Task: estimate the r2SCAN result for YSc2Al6 in P6/mmm.
Answer: mean atomic volume 19.2 A^3/atom

Q: What does BEEF-vdW give for a (010)-oriented monoclinic Sc₆AsS₅ surface in C2/m, No. 12 (11.0 Å thick layer)?
A: The average DOS within approximately ±0.2 eV of the Fermi level is 0.527 states/eV per atom.

Task: estimate the PBEsol result for a (010)-oriented monoclinic CaMnF₆ surface in C2/m, No. 12 (5.7 Å thick layer).
Answer: E_vac − E_CBM 5.59 eV

Q: What does PET-OMat-S (machine-learned potential) give for a neutral Cd vacancy (site 2 of 2) in Cd2HgS3 in P63mc (36-atom cell, from the pure elements)?
A: The ΔE_f is 3.61 eV.

Q: What does r2SCAN+rVV10 give for FePt4 in I4/m?
A: The average DOS within approximately ±0.4 eV of the Fermi level is 0.952 states/eV per atom, the spin polarisation near the Fermi level is -28.40 % and the largest local spin magnetic moment μ_spin is 3.455 Bohr magnetons.

Task: estimate the TASK result for a (001) surface slab of CoNi₂Al₂ (around 7 Å in thickness, indices relative to the ordered structure's axes, outermost Ni exchanged for Cu).
Answer: magnetic moment 0.08 μ_B/atom

Task: estimate the HSE06 result for a (112̄0)-oriented rhombohedral scandium sesquitelluride surface in R3̄, No. 148 (7.0 Å thick layer).
Answer: calculated E_g 1.77 eV

Task: estimate the PBEsol result for a Zr_Co center in β-cobalt metal (1/27 substitution).
Answer: unit cell dimension a 3.503 Å, avg. dopant–NN distance (12 neighbors) 2.560 Å and lattice volume change on a per-atom basis 3.137 %

Q: What does SevenNet-0 (machine-learned potential) give for monoclinic Mo₂W₃Al in Cm, No. 8?
A: The bulk modulus is 249 GPa.

Q: What does rev-vdW-DF2 give for monoclinic AgGaP₂S₆ in C2, No. 5?
A: The calculated E_g is 0.84 eV.

Q: What does PBEsol give for a (100)-oriented orthorhombic PbSn₂Te₃ surface in Immm, No. 71 (9.0 Å thick layer)?
A: The E_vac − E_CBM is 3.98 eV.

Q: What does optB88-vdW give for a (112̄0)-oriented rhombohedral Mg₂CdZnTe₄ surface in R3m, No. 160 (9.0 Å thick layer) (remark: doubtful: it includes the strain energy of another functional's geometry)?
A: The specific surface energy is 0.41 J/m2.

Q: What does HSE06+D3(BJ) give for an In_Se× center (site 4 of 4) in trigonal In₃Se₂S in P3m1, No. 156 (supercell size: 48 atoms)?
A: The calculated energy of the lowest unoccupied state relative to the highest occupied state is 0.000 eV and the largest local spin magnetic moment μ_spin is 0.193 Bohr magnetons.

Task: estimate the PET-MAD-S 1.6 (machine-learned potential) result for a (110)-oriented tetragonal BaGeAs₂ surface in I4̄2d, No. 122 (7.9 Å thick layer).
Answer: specific surface energy 0.45 J/m2

Task: estimate the MGGAC result for a Ni_Zn center in monoclinic TaZn₂Al₅ in C2/m, No. 12 (dopant: Ni, 25%).
Answer: average DOS within approximately ±0.4 eV of the Fermi level 0.319 states/eV per atom

Q: What does HSE06 give for a (112̄0)-oriented trigonal InAl₃P₂Sb₂ surface in P3m1, No. 156 (6.3 Å thick layer)?
A: The calculated direct gap E_g,dir is 1.280 eV.